DFT results

According to r²SCAN+U, Ba7Mn4O15 [P21/c] has a modulus of elasticity in shear of 54 GPa and an E-modulus of 139 GPa.
At the r2SCAN level, the (110) tetragonal RhTiSbO6 surface [No. 102] shows a surface energy γ of 1.2 J/m2.